Calculations on 1T-NbSe2 [P-3m1] (at 2 GPa) with GFN1-xTB (tight binding) (remark: without LO-TO splitting) yield a highest optical phonon frequency at Γ of 286 cm^-1.